* InAlTeSe₂ in Cm, keeping the InAlTeS₂ lattice: rVV10 effective mass of electrons 0.11 m_e
* MgK₂SnS₄ (magnesium potassium tin sulfide) in P4̄2m: HSE06 effective mass of electrons 0.35 m_e